DFT results

When the (11-20) surface of LiScS2 (R-3m) (3.7 Å film) is calculated with PBE, the ionization potential (IP) is 6.26 eV.

We ran PBEsol on a neutral zinc-site vacancy (V$_{\mathrm{Zn}}$) in PbZnO$_{2}$ (P4/nmm) (32-atom cell) and found that its average outward displacement of the defect's nearest neighbors is 0.133 Å and its max. displacement of host atoms is 0.223 Å.

We ran r2SCAN on the (110) surface of ZnSnSb2 (I-42d) (6.7 Å film) and found that its work function is 4.77 eV.

When a (010)-oriented surface of HfMo (Cmmm) (9.8 Å film) is calculated with SevenNet-l3i5 (machine-learned potential), the E$_{surf}$ is 1.12 J m-2.

We ran TPSS on a (11$\bar{2}$0)-oriented surface of Mg$_{2}$PCl (P3m1) (7.9 Å film) and found that its calculated direct gap E$_{g}$,dir is 1.758 eV.

When a (001)-oriented surface of rock-salt PbS (Fm$\bar{3}$m) (8.8 Å film) is calculated with PBE, the ionization potential (IP) is 4.15 eV. In the lab, PbS (Fm-3m) shows an ionisation energy of 5 eV (photoemission threshold).

We ran PBE on a (11$\bar{2}$0)-oriented surface of Cd$_{3}$S$_{2}$Te (P$\bar{3}$m1) (4.0 Å film) and found that its ionization potential (IP) is 5.73 eV.

When a sheet of LiO4I (I41/a) (1 layer) is calculated with r2SCAN+D4, the directionally averaged hole effective mass (harmonic mean) is 2.752 m_e.

When a (10$\bar{1}$0)-oriented surface of Ta$_{2}$GaC MAX phase (P6$_{3}$/mmc) (10.7 Å film) is calculated with PBEsol, the E$_{surf}$ is 3.13 J m-2.

When a sheet of ZrTe5 (Cmcm) (1 layer) is calculated with PBE+D3(BJ), the cleavage energy is 0.37 J m-2.

We ran PBE on neutral interstitial hydrogen (H$_{\mathrm{i}}$) in SnSi$_{4}$C$_{5}$ (P3m1) (40-atom cell) and found that its max. displacement of host atoms is 0.272 Å.

We ran PBEsol on a (110)-oriented surface of zinc-blende SiGe (11.8 Å film, hydrogen-capped) and found that its ionization potential (IP) is 4.45 eV.

We ran LDA on LaY$_{2}$BiSe$_{4}$ (P4/mmm) and found that its calculated band gap is 0.00 eV.

When a (11$\bar{2}$0)-oriented surface of InAlNSb (R3m) (3.9 Å film) is calculated with PBE, the electron affinity χ is 3.74 eV.

When a (001)-oriented surface of Cu$_{2}$Ni$_{3}$Sn$_{2}$ (C2/m) (9.7 Å film) is calculated with PBE, the E$_{surf}$ is 1.05 J m-2.

We ran PBEsol on AuCuSn$_{8}$ (C222) and found that its incompressibility is 62 GPa.

When Na$_{8}$Ti$_{3}$SnO$_{12}$ (C2) is calculated with PBEsol, the maximum phonon frequency at Γ (simulation cell) is 627.4 1/cm.

We ran PBEsol+D3 on a (110)-oriented surface of AlSb (F$\bar{4}$3m) (10.9 Å film) and found that its calculated direct gap E$_{g}$,dir is 1.139 eV. In experiments on AlSb (F-43m), the smallest direct gap is 2.22 eV (single crystal, 300 K, p-type, electroreflectance).

When LiCl (Immm) (under +1.5% of biaxial strain in the (110) plane) is calculated with PBE, the calculated largest gap near E$_{F}$ is 6.336 eV and the calculated HOMO-LUMO gap is 6.336 eV. When unstrained LiCl (phase not stated) is measured, the band gap is 9.4 eV (minimum gap).

When neutral yttrium on the titanium site (Y$_{\mathrm{Ti}}$) in YTiGe (P4/nmm) (24-atom cell, from the pure elements) is calculated with PBEsol, the defect formation energy is 0.87 eV.

We ran PBE on the (010) surface of HfW2TiO8 (Cmmm) (3.4 Å film) and found that its D(E) averaged from about 0.2 eV below to about 0.2 eV above E$_{F}$ is 0.617 states/eV per atom.

When a neutral In vacancy (site 3 of 3) in In5AlSb6 (Pmm2) (24-atom cell, from the pure elements) is calculated with r2SCAN (remark: doubtful), the defect formation energy is 2.71 eV.

We ran SCAN on Sr$_{4}$Zr$_{2}$SnPbO$_{12}$ (P4/m) (remark: doubtful: it includes the strain energy of another functional's geometry) and found that its formation enthalpy is -2.94 eV atom⁻¹.

When a neutral Te interstitial in Cd2STe (R3m) (28-atom cell, from the pure elements) is calculated with PBEsol, the defect formation energy is 1.48 eV.